First-principles data

| Compound | Case | Method | Remark | BDE(0 K) [eV] |
|---|---|---|---|---|
| unimolecular decomposition of TaCl₄(OCH₂CF₃)(g) to TaCl₃(OCH₂CF₃)(g) and Cl(g) | - | PBE0-D3(BJ)//ωB97X-D3(BJ) | not checked against measurements | 3.87 |
| gas-phase dissociation Ni(CO)2(py) → Ni(CO)(py) + CO | py: pyridine | PBE0-D3(BJ)//ωB97X-D3(BJ) | not checked against measurements | 1.25 |
| gas-phase TaCl₄(OCH₂CF₃) fragmentation yielding TaCl₄ and OCH₂CF₃ | - | ωB97M-V//ωB97X-D3(BJ) | not checked against measurements | 3.92 |
| the gas-phase dissociation InCl2(NEtMe) → InCl2 + NEtMe | - | r2SCAN-D4//ωB97X-D3(BJ) | not checked against measurements | 2.09 |
| gas-phase dissociation SiMe(NH2)3 → SiMe(NH2)2 + NH2 | - | CCSD(T)//ωB97X-D3(BJ) | not checked against measurements | 4.79 |
| gas-phase dissociation InCpMe → InCp + CH3 | - | CCSD(T)//ωB97X-D3(BJ) | not checked against measurements | 0.15 |
| the gas-phase dissociation SiH3SiH → SiH + SiH3 | - | r2SCAN-D4//ωB97X-D3(BJ) | not checked against measurements | 2.48 |
| the gas-phase dissociation CdI2 → CdI + I | - | PBE0-D3(BJ)//ωB97X-D3(BJ) | not checked against measurements | 2.87 |
| gas-phase BH₂(NCO) fragmentation yielding BH₂ and NCO | - | r2SCAN-D4//ωB97X-D3(BJ) | not checked against measurements | 5.73 |
| gas-phase dissociation ZnMe(CH2SiMe3) → Zn(CH2SiMe3) + CH3 | - | r2SCAN-D4//ωB97X-D3(BJ) | not checked against measurements | 2.92 |
| the gas-phase dissociation MoOCl(OiPr) → MoOCl + OiPr | - | ωB97M-V//ωB97X-D3(BJ) | not checked against measurements | 4.19 |
| gas-phase dissociation Ti(vinyl)4 → Ti(vinyl)3 + C2H3 | - | r2SCAN-D4//ωB97X-D3(BJ) | not checked against measurements | 2.55 |
| gas-phase dissociation Si(vinyl)F2 → SiF2 + C2H3 | - | B2GP-PLYP-D3(BJ)//ωB97X-D3(BJ) | not checked against measurements | 2.15 |
| gas-phase CF₃CH₂ fragmentation yielding CF₃ and CH₂ | parent molecule: 2,2,2-trifluoroethyl radical | ωB97M-V//ωB97X-D3(BJ) | not checked against measurements | 4.64 |
| gas-phase dissociation MgH(OiPr) → Mg(OiPr) + H | - | ωB97M-V//ωB97X-D3(BJ) | not checked against measurements | 3.07 |
| unimolecular decomposition of Nb(O)H(g) to NbH(g) and O(g) | - | PBE0-D3(BJ)//ωB97X-D3(BJ) | not checked against measurements | 7.36 |
| unimolecular decomposition of IrFCl(g) to IrCl(g) and F(g) | - | PBE0-D3(BJ)//ωB97X-D3(BJ) | not checked against measurements | 4.60 |
| the gas-phase dissociation RhMeCl2 → RhCl2 + CH3 | - | r2SCAN-D4//ωB97X-D3(BJ) | not checked against measurements; a ground state's spin is unsure | 2.12 |
| the gas-phase dissociation TiCl3(NSi2H6) → TiCl2(NSi2H6) + Cl | - | r2SCAN-D4//ωB97X-D3(BJ) | not checked against measurements | 4.33 |
| gas-phase dissociation RuCpCl(CO)2 → RuCp(CO)2 + Cl | - | PBE0-D3(BJ)//ωB97X-D3(BJ) | not checked against measurements | 3.29 |
| unimolecular decomposition of BFI(g) to BF(g) and I(g) | - | B2GP-PLYP-D3(BJ)//ωB97X-D3(BJ) | not checked against measurements | 1.33 |
| unimolecular decomposition of AlFBr₂(g) to AlBr₂(g) and F(g) | - | r2SCAN-D4//ωB97X-D3(BJ) | not checked against measurements | 6.39 |
| unimolecular decomposition of SiH(OH)₃(g) to Si(OH)₃(g) and H(g) | - | ωB97M-V//ωB97X-D3(BJ) | not checked against measurements | 4.15 |
| unimolecular decomposition of SiCl(NH₂)₃(g) to Si(NH₂)₃(g) and Cl(g) | - | B2GP-PLYP-D3(BJ)//ωB97X-D3(BJ) | not checked against measurements | 5.05 |